PBEsol run on tetragonal Co2PdPt (P4/nmm, tetragonal) finished: elastic constant C13 = 182.2 GPa, elastic constant C33 = 320.8 GPa, elastic constant C44 = 138.3 GPa, largest spin moment on one atom = 1.955 μB, Poisson's ratio (Hill average) = 0.294, longitudinal speed of sound in a polycrystal = 5.313 km/s
PBEsol run on orthorhombic AgAsNa2S4 (Pmn21, orthorhombic) (remark: doubtful) finished: extinction coefficient at 589 nm = 0.734